DFT results

Q: What does N12 give for AgPt<sub>7</sub> (#225) (remark: doubtful)?
A: The DOS within ~0.2 eV of E<sub>F</sub> is 1.378 states/eV per atom.

Task: estimate the optB88-vdW result for Ir<sub>2</sub>RhV (#123) (+1% equibiaxial strain in (110)).
Answer: DOS within ~0.2 eV of E<sub>F</sub> 0.588 states/eV per atom, Fermi velocity averaged over the Fermi surface 4.719 10⁵ m/s, strain energy 5.567 meV atom⁻¹ and average in-plane stress (tensile positive) 6.236 GPa